{"compound": "Al diffusion along the (10-11)[1-210] symmetric tilt grain boundary in hcp Ru", "method": "RPBE", "remark": "the same calculation in r2SCAN missed its lab check", "activation energy for diffusion along [1-210] (including any defect formation energy) [eV]": 3.59, "activation energy for diffusion along [10-1-2] (including any defect formation energy) [eV]": 4.17, "activation energy in the easiest direction minus the bulk value [eV]": -0.84, "effective boundary activation energy with segregation, Qgb + E_seg, minus the bulk activation energy (lowest-Q direction) [eV]": -1.30}